{"formula": "MoWCr2Ni2", "sg": "Imm2", "case": "1 + 1 superlattice", "xc": "r2SCAN meta-GGA", "average distance d_avg from Mo to the 16 nearest atoms [Å]": 2.800}